| Compound | Symmetry | Case | Theory | Result |
|---|---|---|---|---|
| Ca2Rh3Ni | R-3m | +1% uniaxial strain along [1-100] | DFT-PBEsol | average DOS within approximately ±0.2 eV of the Fermi level 0.902 states/eV per atom; strain energy 0.762 meV/atom; stress along the uniaxial loading direction (positive for tension) 1.505 GPa |
| AgCuAl3 | I4mm | - | DFT-PBEsol | average DOS within approximately ±0.2 eV of the Fermi level 0.341 states/eV per atom |
| AlB2-type HfB2 | P6/mmm | +1.5% uniaxial strain along [11-20] | TM | average DOS within approximately ±0.2 eV of the Fermi level 0.096 states/eV per atom; strain energy 3.939 meV/atom; stress along the uniaxial loading direction (positive for tension) 8.646 GPa |
| AgZr2Sn | I4/mmm | - | DFT-HSE06 | average DOS within approximately ±0.2 eV of the Fermi level 0.667 states/eV per atom; average v_F 4.080 10⁵ m/s |